DFT results

Within r2SCAN+rVV10, a (110)-oriented monoclinic Cs2GeSe4 surface (space group C2/m) (Cs-terminated, with Se beneath) is found to have a half the trace of the surface stress tensor (tensile positive) of 0.1 N/m.

Within r²SCAN, a (10-11)-oriented trigonal BaPt2O6 surface (space group P-31m) (terminated by 2 O, with Pt beneath) is found to have a half the trace of the surface stress tensor (tensile positive) of 0.5 N/m.

a (110)-oriented monoclinic Nd2AlGe6 surface (space group C2/m) (terminated by 2 Ge, with Ge beneath) was studied in r²SCAN, where its half the trace of the surface stress tensor (tensile positive) equals 1.4 N/m.

a (001)-oriented monoclinic C9H7AgBF4N7 surface (space group P21/m) (terminated by 2 F, with B beneath) was studied in r2SCAN+rVV10, where its half the trace of the surface stress tensor (tensile positive) equals 0.0 N/m.

a (001)-oriented monoclinic ZnInVF6 surface (space group C2) (terminated by a half-occupied layer of In, with 3 F beneath) was studied in r2SCAN+U, where its half the trace of the surface stress tensor (tensile positive) equals 0.2 N/m.

Within r²SCAN, a (100)-oriented monoclinic Ni2Pt surface (space group C2/m) (NiPt-terminated, with 2 Ni beneath) is found to have a half the trace of the surface stress tensor (tensile positive) of 2.7 N/m.

Within r²SCAN, a (111)-oriented monoclinic silver(I,III) oxide surface (space group P21/c) (O-terminated, with 2 Ag beneath) is found to have a half the trace of the surface stress tensor (tensile positive) of 1.3 N/m.

The (101) surface of La4AsSe3 (space group I4/mmm) (ending in half a plane of LaSe over LaSe and LaAs) was studied in r2SCAN+rVV10, where its half the trace of the surface stress tensor (tensile positive) equals 0.8 N/m.

The (10-1) surface of YFeSi2 (space group P21/m) (ending in Y over Fe) was studied in r²SCAN, where its half the trace of the surface stress tensor (tensile positive) equals -0.5 N/m.

a (10-10)-oriented hexagonal Ca2RhAl3 surface (space group P63/mmc) (Ca2Al-terminated, with 2 Al beneath) was studied in r²SCAN, where its half the trace of the surface stress tensor (tensile positive) equals 1.3 N/m.

Within r²SCAN, the (101) surface of ErB2C2 (space group P4/mbm) (ending in half a plane of Er over BC) is found to have a half the trace of the surface stress tensor (tensile positive) of 1.6 N/m.

a (010)-oriented orthorhombic CaW2O6 surface (space group Pmn21) (terminated by 2 O, with Ca beneath) was studied in r²SCAN, where its half the trace of the surface stress tensor (tensile positive) equals -0.4 N/m.

a (001)-oriented monoclinic Sc5SiSe5 surface (space group C2/m) (terminated by a half-occupied layer of Se, with ScSe beneath) was studied in r²SCAN, where its half the trace of the surface stress tensor (tensile positive) equals 0.4 N/m.

a (001)-oriented orthorhombic BaBAsS4 surface (space group Pnma) (Ba-terminated, with 2 S beneath) was studied in r2SCAN+rVV10, where its half the trace of the surface stress tensor (tensile positive) equals 0.1 N/m.

Within r2SCAN+U, the (010) surface of BaNd2NiO5 (space group Immm) (ending in 2 O over BaNd2NiO) (remark: 4f levels left out) is found to have a half the trace of the surface stress tensor (tensile positive) of 1.4 N/m.

Within r²SCAN, a (010)-oriented monoclinic Sr6Zn2N surface (space group P21/c) (Sr-terminated, with Sr beneath) is found to have a half the trace of the surface stress tensor (tensile positive) of 0.3 N/m.

a (10-11)-oriented trigonal Zr10Al6O surface (space group P-31m) (terminated by a half-occupied layer of Zr2O, with Al beneath) was studied in r²SCAN, where its half the trace of the surface stress tensor (tensile positive) equals 1.1 N/m.

Within r²SCAN, a (001)-oriented orthorhombic Mg2Rh3Zn surface (space group Cmmm) (terminated by a half-occupied layer of Rh, with Mg2Zn beneath) is found to have a half the trace of the surface stress tensor (tensile positive) of 0.3 N/m.

Within r²SCAN, a (010)-oriented orthorhombic BaMgH4 surface (space group Cmcm) (terminated by 2 H, with Ba beneath) is found to have a half the trace of the surface stress tensor (tensile positive) of 0.3 N/m.

a (101)-oriented ZrCuSiAs-type LaZnAsO surface (space group P4/nmm) (La-terminated, with ZnO beneath) was studied in r²SCAN, where its half the trace of the surface stress tensor (tensile positive) equals 0.5 N/m.

The (211) surface of Cs (space group Im-3m) (ending in half a plane of Cs over Cs) was studied in r²SCAN, where its half the trace of the surface stress tensor (tensile positive) equals 0.0 N/m.

a (100)-oriented orthorhombic LaPdIn4 surface (space group Cmcm) (LaPdIn4-terminated, with LaPdIn4 beneath) was studied in r²SCAN, where its half the trace of the surface stress tensor (tensile positive) equals 1.6 N/m.

Within r2SCAN+rVV10, a (010)-oriented triclinic Mn3Sb4(N2H4)2(OH)2S8 surface (space group P-1) (Mn-terminated, with HS beneath) is found to have a half the trace of the surface stress tensor (tensile positive) of -1.1 N/m.

a (010)-oriented orthorhombic Hf2ZrPtAu2Al3 surface (space group Amm2) (Hf-terminated, with Au beneath) was studied in r²SCAN, where its half the trace of the surface stress tensor (tensile positive) equals 1.5 N/m.